We ran GGA-PBE on B(N) (site 2 of 2) in δ-molybdenum mononitride [P63mc] (B doping level: 12.5%) and found that its electronic DOS in a window of about ±0.4 eV centered on the Fermi energy is 0.485 states/eV per atom. When neutral V(Si) in HfTaSi2 [R-3m] (28-atom supercell) is calculated with GGA-PBE, the electronic DOS in a window of about ±0.4 eV centered on the Fermi energy is 0.410 states/eV per atom. When BaSr3 [Fm-3m] is calculated with revPBE, the electronic DOS in a window of about ±0.4 eV centered on the Fermi energy is 1.130 states/eV per atom, the Hill-averaged shear modulus G_H is 12.00 GPa, the VRH-averaged elastic modulus E is 29.67 GPa, the alloy formation energy referenced to the Im-3m phases of barium and strontium is 3.258 meV per atom and the Poisson's ratio from the Hill-averaged bulk and shear moduli is 0.236. When Bi(Te) (site 2 of 3) in Pd5NiTe6 [P-3m1] (Bi doping level: 16.7%) is calculated with GGA-PBEsol, the electronic DOS in a window of about ±0.4 eV centered on the Fermi energy is 0.556 states/eV per atom. When Mn substituting for Ni in V3Co2NiSi3 [P3m1] (1 in 4) is calculated with GGA-PBE, the electronic DOS in a window of about ±0.4 eV centered on the Fermi energy is 0.492 states/eV per atom, the spin polarisation of the electronic states near the Fermi level is 4.68 %, the net spin magnetization integrated over the cell is 0.736 μB and the maximum local spin moment is 0.264 μB. We ran GGA-PBEsol on GeSi9C2 [P1] and found that its electronic DOS in a window of about ±0.4 eV centered on the Fermi energy is 0.137 states/eV per atom. We ran rSCAN on NbWMo2S8 [Pmm2] and found that its electronic DOS in a window of about ±0.4 eV centered on the Fermi energy is 0.283 states/eV per atom. When MgCu2O3 [Pmmn] is calculated with GGA-PBE, the electronic DOS in a window of about ±0.4 eV centered on the Fermi energy is 0.375 states/eV per atom, the spin polarisation of the electronic states near the Fermi level is 4.88 % and the maximum local spin moment is 0.082 μB. Measurements on MgCu2O3 (Pmmn) find an ordered moment of 0.32 μB (for Cu, very low temperature). When P substituting for Te (next to 3 Ge and 3 Sb) in Ge2SbGaTe5 [P3m1] (20% P) is calculated with r²SCAN, the electronic DOS in a window of about ±0.4 eV centered on the Fermi energy is 0.346 states/eV per atom. When neutral V(Ta) in TaMo2B6 [P6/mmm] (36-atom supercell) is calculated with GGA-PBEsol, the electronic DOS in a window of about ±0.4 eV centered on the Fermi energy is 0.386 states/eV per atom. We ran GGA-PBE on Sb(Ge) in Sn2GeSi [R3m] (Sb doping level: 14.3%) and found that its electronic DOS in a window of about ±0.4 eV centered on the Fermi energy is 0.231 states/eV per atom. We ran GGA-PBEsol on HfZr3Nb2N6 [P-6m2] and found that its electronic DOS in a window of about ±0.4 eV centered on the Fermi energy is 0.350 states/eV per atom, its Hill-averaged shear modulus G_H is 165.3 GPa, its VRH-averaged elastic modulus E is 416.5 GPa, its second-order elastic constant C11 is 530.0 GPa, its second-order elastic constant C12 is 171.3 GPa and its second-order elastic constant C13 is 158.2 GPa. When neutral V(S) (next to 3 W) in WSnS2Se2 [P3m1] (24-atom supercell) is calculated with revPBE, the electronic DOS in a window of about ±0.4 eV centered on the Fermi energy is 0.342 states/eV per atom. When KFe2As2 [I4/mmm] is calculated with DFT-LDA, the electronic DOS in a window of about ±0.4 eV centered on the Fermi energy is 0.845 states/eV per atom, the spin polarisation of the electronic states near the Fermi level is -41.61 % and the maximum local spin moment is 0.572 μB. We ran LAK on Pd6GeSi2 [P31m] and found that its electronic DOS in a window of about ±0.4 eV centered on the Fermi energy is 0.227 states/eV per atom. We ran r²SCAN+D3(BJ) on Cl substituting for S (site 2 of 3) in Sn2S3Te [P3m1] (1 in 12) and found that its electronic DOS in a window of about ±0.4 eV centered on the Fermi energy is 0.333 states/eV per atom. When Zr4C3N [R-3m] is calculated with DFT-LDA, the electronic DOS in a window of about ±0.4 eV centered on the Fermi energy is 0.172 states/eV per atom. We ran GGA-PBEsol on NbSi7C8 [P3m1] and found that its electronic DOS in a window of about ±0.4 eV centered on the Fermi energy is 0.125 states/eV per atom. When Zn(Al) (site 3 of 4) in AgAl [P3m1] (Zn doping level: 25%) is calculated with PBE+D3(BJ), the electronic DOS in a window of about ±0.4 eV centered on the Fermi energy is 0.311 states/eV per atom. We ran GGA-PBE on neutral S(Nb) in NbPS [Immm] (30-atom supercell) and found that its electronic DOS in a window of about ±0.4 eV centered on the Fermi energy is 0.391 states/eV per atom. When N(C) in WMoCSi [Pmm2] (+0.5% biaxial strain in the (100) plane (indexed on the ordered cell), 25% N doping) is calculated with WC, the electronic DOS in a window of about ±0.4 eV centered on the Fermi energy is 0.443 states/eV per atom. We ran GGA-PBEsol on AuCu3-type LuPd3 (remark: doubtful) and found that its electronic DOS in a window of about ±0.4 eV centered on the Fermi energy is 0.493 states/eV per atom. When SnMoS4 [C2/m] is calculated with PBE+D3(BJ), the electronic DOS in a window of about ±0.4 eV centered on the Fermi energy is 0.384 states/eV per atom. We ran GGA-PBE on CaAg [R-3m] and found that its electronic DOS in a window of about ±0.4 eV centered on the Fermi energy is 0.683 states/eV per atom, its Hill-averaged shear modulus G_H is 16.38 GPa, its VRH-averaged elastic modulus E is 42.72 GPa, its second-order elastic constant C11 is 59.95 GPa, its second-order elastic constant C12 is 25.51 GPa and its second-order elastic constant C13 is 23.21 GPa. When C(N) (next to 2 Ta and 4 W) in TaWN2 [Pmm2] (C doping level: 4.17%) is calculated with r²SCAN+rVV10, the electronic DOS in a window of about ±0.4 eV centered on the Fermi energy is 0.351 states/eV per atom. When MoWGe2Si2 [I41md] is calculated with GGA-PBEsol, the electronic DOS in a window of about ±0.4 eV centered on the Fermi energy is 0.181 states/eV per atom and the mixing energy relative to WGeSi and MoGeSi in the I4mm structure is -1.700 meV per atom. We ran r²SCAN+rVV10 on Al(Si) (next to 2 Si, 4 Ti and 3 Zr) in ZrTiSi2 [Pmn21] (site fraction 1/16) and found that its electronic DOS in a window of about ±0.4 eV centered on the Fermi energy is 0.343 states/eV per atom. We ran r²SCAN on Zn(Pd) in SrPd2As2 [P2/m] (site fraction 1/12) and found that its electronic DOS in a window of about ±0.4 eV centered on the Fermi energy is 0.310 states/eV per atom. When Pt2SeSTe2 [P3m1] is calculated with DFT-LDA (remark: doubtful), the electronic DOS in a window of about ±0.4 eV centered on the Fermi energy is 0.388 states/eV per atom. We ran r²SCAN on Pd5CdAs [P4/mmm] and found that its electronic DOS in a window of about ±0.4 eV centered on the Fermi energy is 0.336 states/eV per atom. We ran r²SCAN on BaSi2 [P6/mmm] and found that its electronic DOS in a window of about ±0.4 eV centered on the Fermi energy is 0.490 states/eV per atom. When O(P) (9-fold site) in MgRh6P4 [P-6m2] (site fraction 1/12) is calculated with GGA-PBE, the electronic DOS in a window of about ±0.4 eV centered on the Fermi energy is 0.404 states/eV per atom.